Calculated properties

Task: estimate the PBEsol + Boltzmann transport with a constant relaxation time result for K₃Hg₁₁ in Immm (r2SCAN-relaxed structure, a < b < c) (remark: the same calculation in r2SCAN missed its lab check on Hall coefficients for a constant mean free path; the mean Hall coefficient's sign depends on the scattering that is assumed).
Answer: ordinary weak-field Hall coefficient at 295 K (negative if electron-like) (field along a) -7.70 ×10⁻¹⁰ m³/C, ordinary weak-field Hall coefficient at 295 K (negative if electron-like) (field along b) 0.847 ×10⁻¹⁰ m³/C, ordinary weak-field Hall coefficient at 295 K (negative if electron-like) (field along c) 0.126 ×10⁻¹⁰ m³/C and ordinary weak-field Hall coefficient at 295 K (negative if electron-like) (averaged over directions) -2.24 ×10⁻¹⁰ m³/C

Q: What does LAK on r2SCAN geometries give for a Ga atom (bonded to 4 O; 1.95 Å from the defect) at an O vacancy (charge +2; the missing O was bonded to 2 Ga and 1 Zn; nearest metals Ga at 1.9 Å, Ga at 2.0 Å, Zn at 2.7 Å, Zn at 2.8 Å and Zn at 3.2 Å) in InGaZnO₄ (amorphous, quench rate = 3 K/ps) (remark: such values missed their lab check; a learned potential made the glass)?
A: The quadrupole coupling C_Q of ⁷¹Ga is 16.9 MHz.

Task: estimate the r2SCAN result for an In atom (bonded to 6 O at 2.11 to 2.23 Å) in In-Ga-Zn oxide (amorphous, 4:2:3 metal atomic ratio) (defect-free, melt-quenched sample 6) (remark: such values missed their lab check, which had only other elements; a learned potential made the glass).
Answer: quadrupole coupling C_Q of ¹¹⁵In -111 MHz and field-gradient asymmetry η 0.14

Task: estimate the scalar-relativistic Hartree-Fock result for a neutral Sn atom interacting with a neutral Lu atom in vacuum (lowest state found, referenced to the free atoms) (remark: not checked against measurements).
Answer: interaction energy (2.6 Å apart) -1.137 eV

Q: What does PBEsol on r2SCAN geometries give for the inversion boundary (IDB* model) with (112̄0) boundary plane in InAs in P6₃mc (remark: not checked against measurements)?
A: The fault energy is 169 mJ/m².

Task: estimate the r2SCAN result for an O atom (bonded to 1 In and 2 Zn; 2.84 Å from the defect) at an O vacancy (charge 0; the missing O was bonded to 4 In; nearest metals In at 1.5 Å, In at 2.1 Å, In at 2.2 Å, In at 2.6 Å and Zn at 3.7 Å) in In-Ga-Zn oxide (amorphous, 5:1:6 metal atomic ratio) (remark: such values missed their lab check; a learned potential made the glass).
Answer: quadrupole coupling C_Q of ¹⁷O -5.74 MHz and field-gradient asymmetry η 0.42

Q: What does r2SCAN give for cleavage on the (111) plane of NaCl in Fm-3m (remark: this method missed its lab check; may depend on the slab's thickness; leaves out plastic flow and lattice trapping)?
A: The Griffith mode-I fracture toughness (lowest over the crack front's directions) is 0.203 MPa m^0.5 and the Griffith mode-I fracture toughness (highest over the crack front's directions) is 0.204 MPa m^0.5.

Task: estimate the RPBE result for F diffusion along the Σ3 (111)[1-10] symmetric tilt grain boundary in bcc W (remark: the same calculation in r2SCAN missed its lab check).
Answer: activation energy including any defect formation (along [1-10]) 0.46 eV, activation energy including any defect formation (along [11-2]) 0.46 eV, activation energy in the easiest direction minus the bulk's -0.68 eV and activation energy in the easiest direction minus the bulk's, plus the segregation energy -3.27 eV

Task: estimate the HSE06 result for tetragonal ZrO₂ (P42/nmc) whose cation sites are 12.5% La and 6.25% Ti and whose O sites are 3.12% vacant for charge compensation (zero external stress, random alloy modelled by one Zr₂₆La₄Ti₂O₆₂ SQS) (remark: the same calculation in r2SCAN+rVV10 missed its lab check; the tetragonal cell is distorted, and is tetragonal only on average).
Answer: mean static permittivity (at fixed strain) 35.4, lowest principal static permittivity (at fixed strain) 28.9, middle principal static permittivity (at fixed strain) 36.8 and highest principal static permittivity (at fixed strain) 40.3

Q: What does PBEsol ΔSCF on r2SCAN geometries give for an O atom (bonded to 1 Hf at 2.11 Å and 3 W at 2.12 to 2.18 Å; 2.8 Å from the defect's centre; 1.2 Å outside the electrode's outer plane) at a W vacancy (in the electrode's outer plane) in a stack of monoclinic-phase HfO₂(010) capacitor with W(110) electrodes and 5.6 excess O atoms per nm² (remark: atoms' shifts narrowly missed their lab check; one small model of the interface; the oxide's binding energies are probably too high)?
A: The core-level O 1s binding energy (from the Fermi level, calibrated to one measured line) is 532.01 eV.

Task: estimate the r2SCAN+rVV10 result for the band of the rock of CH3 bonded to C (mixed with the C-C stretch of CH3 bonded to C; the 3rd highest in wavenumber of 4 such; 6 modes per cell) at the reacting site after the step O-H* + Mo(NtBu)2(NMe2)2 → O-Mo(NtBu)2(NMe2)* + HNMe2 on α-cristobalite SiO2(101) with 4.9 single silanols per nm² (1.6 nm² cell) (remark: the product may have lower forms).
Answer: share of the named motion in the band 73 %

Q: What does PBEsol with a finer k-mesh on r2SCAN+rVV10 geometries give for a shorted capacitor of wurtzite ZnO (0001) between Nb-ended NbN(111) electrodes (8 cation planes thick, rock-salt NbN strained to fit the film, single domain) (remark: the same calculation in r2SCAN+rVV10 missed its lab check; an interface reacted; carriers spilled into the film in r2SCAN+rVV10, so barriers and fields reflect a pinned band edge, not the interface; includes any change in the interface's bonding)?
A: The change in the electron barrier on polarization switching (pointing away from the electrode minus toward it) is -0.77 eV.

Task: estimate the HSE06 result for the Oᵢ–Si_N pair in beta-Si₃N₄ in P6₃/m (charge 0, spin 1/2, on the N site with 3 Si at a mean 1.74 Å, about C1 symmetry, nucleus: Si with 1 N at 2.07 Å and 1 Si at 2.27 Å, part of the defect and with the most spin) (remark: this charge is never the stable one; the isotropic part lacks core polarization).
Answer: isotropic ²⁹Si hyperfine coupling a 19.2 MHz and axial ²⁹Si hyperfine coupling b (A∥ = a + 2b) -85.5 MHz

Q: What does binary-encounter-Bethe (BEB) theory on Hartree-Fock orbitals with an ωB97M-V threshold give for gaseous HfCp2H2 (name: bis(cyclopentadienyl)dihydridohafnium) (remark: not checked against measurements; Hartree-Fock's electronic state may differ from DFT's)?
A: The total electron-impact ionization cross section at 70 eV is 26.3 Å², the total electron-impact ionization cross section at 100 eV is 25.4 Å², the total electron-impact ionization cross section at 200 eV is 20.0 Å², the total electron-impact ionization cross section at 500 eV is 11.7 Å² and the total electron-impact ionization cross section at 1000 eV is 7.06 Å².

Q: What does PBE0-D3(BJ)//ωB97X-D3(BJ) give for gaseous Fe(CO)2(NO) (name: dicarbonyl(nitrosyl)iron) (remark: not checked against measurements; a ground state's spin is unsure; not a one-electron transition, so may not be a spectrum's first strong band)?
A: The anion vertical detachment energy is 2.15 eV.

Task: estimate the LAK + Boltzmann transport with a constant relaxation time result for W₃CoB₃ in Cmcm (r2SCAN-relaxed structure, a < b < c) (remark: the same calculation in r2SCAN missed its lab check on Hall coefficients for a constant mean free path; the mean Hall coefficient's sign depends on the scattering that is assumed).
Answer: ordinary weak-field Hall coefficient at 295 K (negative if electron-like) (field along a) 5.17 ×10⁻¹⁰ m³/C, ordinary weak-field Hall coefficient at 295 K (negative if electron-like) (field along b) 0.206 ×10⁻¹⁰ m³/C, ordinary weak-field Hall coefficient at 295 K (negative if electron-like) (field along c) -7.31 ×10⁻¹⁰ m³/C and ordinary weak-field Hall coefficient at 295 K (negative if electron-like) (averaged over directions) -0.648 ×10⁻¹⁰ m³/C

Task: estimate the HSE06 result for near-interfacial V_In defect containing 2 added H atoms, a-Al₂O₃ on a-In₃GaZn₂O₈ (depth in a-In₃GaZn₂O₈ = 2.3 Å, relative to interface 1) (remark: one site in one model; a metastable level; the glass itself may hold the carrier; this method missed its lab check).
Answer: transition level above valence band of amorphous In3GaZn2O8 (0/-1) 0.91 eV

Q: What does r2SCAN-D4//ωB97X-D3(BJ) give for the gas-phase electron–CoCl₃ collision process yielding the CoCl₂⁺ fragment ion, a neutral Cl atom and 2 free electrons (remark: not checked against measurements)?
A: The thermochemical threshold energy at 0 K is 12.49 eV.

Task: estimate the scalar-relativistic r2SCAN result for a neutral Cl atom interacting with a neutral Co atom in vacuum (for the lowest-energy unrestricted determinant found).
Answer: net number of unpaired spins (1.8 Å apart) 2

Task: estimate the transition-state theory on rev-vdW-DF2 result for a lone Fe adatom on H/Si(111) with every first-layer Si atom bearing one H (remark: the same calculation in r2SCAN+rVV10 missed its lab check on barriers; the adatom is metastable, as it's lower once it enters or rearranges the surface; it lies within the top layers, so is no ordinary adatom; the prefactor is assumed, and may be tenfold off).
Answer: rate per path of hopping in the easiest direction (25 °C) 0.023 s⁻¹, rate per path of hopping in the easiest direction (100 °C) 23 s⁻¹, rate per path of hopping in the easiest direction (250 °C) 65000 s⁻¹ and rate per path of hopping in the easiest direction (400 °C) 5.7e+06 s⁻¹

Task: estimate the r2SCAN+rVV10 result for a substrate-free ZrO₂ film 5 cation layers thick, cut parallel to the (1̄11) plane of the monoclinic P21/c crystal (p(1×2) cell, clean slab) (remark: the same calculation in HSE06 missed its lab check; the k-mesh can miss a band edge).
Answer: ionisation energy (from the bulk band edge, mean of both faces) 7.16 eV

Task: estimate the r2SCAN+rVV10 result for tricarbonyl(1,3-cyclohexadiene)ruthenium adsorbed on TiN(111), with a full layer of O in the places of the next N, and H on one O in three (non-dissociative adsorption, θ = 1.08 nm⁻²) (remark: an idealized termination).
Answer: shortest hydrogen bond (O-H···O, from the surface's H to the acceptor) 2.25 Å and largest change in Ru-C bond length on adsorption 0.025 Å

Q: What does PBEsol ΔSCF on HSE06 geometries give for an N atom (bonded to 1 N at 1.55 Å and 2 Si at 1.69 to 1.78 Å; 0.0 Å from the defect's centre; 5.3 Å into the amorphous Si3N4 from the interface) at an N dangling bond (backed by two Si) (charge +1; 5.3 Å into the amorphous Si3N4 from the interface) in a stack of SiO₂/Si₃N₄ interface model 2 (remark: atoms' shifts narrowly missed their lab check; one small model of the interface)?
A: The core-level N 1s binding-energy shift (relative to the same atom without the defect) is 1.91 eV, the initial-state part of the N 1s shift (relative to the same atom without the defect) is 2.58 eV and the final-state (screening) part of the N 1s shift (relative to the same atom without the defect) is -0.67 eV.

Q: What does r2SCAN give for a freestanding 1.09 nm (110) film of Ir in Fm3̄m (slab of 8 atomic layers, ordered N adlayer (9.5 atoms/nm²) on the top surface) (remark: the adsorbed layer is unstable against desorbing as molecules)?
A: The density of states at the Fermi level (per atom of the conductor) is 1.11 states/(eV atom).

Q: What does PBE0-D3(BJ)//ωB97X-D3(BJ) give for O atom elimination from SbO(OH) upon gas-phase electron capture to leave the Sb(OH)⁻ anion (remark: not checked against measurements)?
A: The thermochemical threshold energy at 0 K is 3.56 eV.

Q: What does PBE0-D3(BJ) on r2SCAN+rVV10 geometries give for one triplet O2 molecule in amorphous silicon nitride with 20 at.% incorporated H (SiN:H, simulated as Si₄₄N₆₂H₂₆) (lowest-energy site in one cell, centered 2.2 Å from the nearest atom of the pristine glass, shortest contact O–H 2.39 Å) (remark: not checked against measurements; the glass is a bond-switching model; the search can miss sites where the gas takes an electron or reacts)?
A: The solution energy (from the free gas, negative if bound) is 0.07 eV.

Q: What does LC-ωPBE-D3(BJ)/SMD//B3LYP-D4 give for aqueous In-O scission with H₂PO₄⁻ as the etching species (In(OH)₂(H₂O)-OIn(OH)₂(H₂O) cluster for In₂O₃) (3 additional explicit H₂O, etchant at 1 mol L⁻¹, path starting with binding of the new group at the metal center) (remark: this method missed its lab check; the metal has fewer neighbors than in many solids, so may react far more easily than its film; the metal may hold too few waters; ωB97M-V's barriers on metals are below measured ones; forms with a further bridge, which can be much lower, were left out)?
A: The Gibbs energy barrier at 25 °C (largest rise from the reactants or any minimum reached first) is 46.4 kJ/mol and the log10 of the Eyring rate per bond in s⁻¹ (25 °C, 1 mol/L of etchant) is 4.7.

Task: estimate the r2SCAN result for the Si-H pair (Si on Al's site and interstitial H) in Al in Fm-3m (108-site supercell, 4.36 Å apart, sharing 1 host neighbour, H beside 4 Al).
Answer: shortest H-Al distance 1.85 Å

Q: What does rev-vdW-DF2 give for the H-transfer step from adsorbed CHCHCCHCHC to the Co(0001) surface, CHCHCCHCHC* → CCHCHCCHC* + H* (remark: not checked against measurements)?
A: The reaction energy (each species adsorbed separately) is -0.01 eV.

Task: estimate the RPBE result for a Si dangling bond with three Si back-bonds near the SiO₂/Si₀.₇₅Ge₀.₂₅(001) interface, the Si₀.₇₅Ge₀.₂₅ strained to Si (0.8 Å into the Si0.75Ge0.25 from interface 2, total charge 0, reaction: Si-F + H2O → Si-OH + HF) (remark: one path at one site in one model; may include a change elsewhere in the stack; not checked against measurements).
Answer: energy of the initial state relative to the neutral passivated site alone and H2O in the gas 1.12 eV, energy of the transition state relative to the neutral passivated site alone and H2O in the gas 1.78 eV and energy of the final state relative to the neutral passivated site alone and H2O in the gas 1.46 eV

Q: What does r2SCAN give for cobalt diffusion in bulk face-centered cubic copper (remark: this method missed its lab check)?
A: The migration barrier of the pair of substitutional Co and a vacancy on Cu sites is 0.83 eV.

Q: What does rev-vdW-DF2 give for CH₃C(O)CHC(CH₂)O_ads on molybdenum (111)?
A: The shortest bond from adsorbate C to surface Mo is 2.26 Å, the shortest bond from adsorbate O to surface Mo is 2.13 Å, the longest C-C bond length within the adsorbate is 1.51 Å and the longest C-O bond length within the adsorbate is 1.38 Å.